compound  space group  functional  calculated bandgap energy [eV]
Ti3GeO8  C222  HSE06 hybrid DFT  3.98
Mg7NiTa16O48  Fmmm  HSE06 hybrid DFT  4.45
CsHgScTe3  Cmcm  HSE06 hybrid DFT  1.49
CdBeO2  I-42d  r²SCAN+rVV10  1.93